Calculated properties

Crystal; Symmetry; Method; Average electron effective mass [m_0]
Al4N3P; Pm; r²SCAN; 0.27
trigonal RbInGeBr₆; P312; MS0; 0.87
cubic Ba₂AlTaO₆; Fm-3m; PBEsol; 0.84
tetragonal AgBO₂; I-42d; rSCAN; 0.48